{"compound": "Al3 B5 Ge1", "space_group": "Amm2, No. 38", "method": "PET-MAD-S 1.6 (machine-learned potential)", "lowest optical phonon at the zone centre (negative if imaginary) [cm⁻¹]": 79.17}
{"compound": "Ta3Ir2Co6Al", "space_group": "Cm", "method": "PET-OMat-S (machine-learned potential)", "lowest optical phonon at the zone centre (negative if imaginary) [cm⁻¹]": -69.40}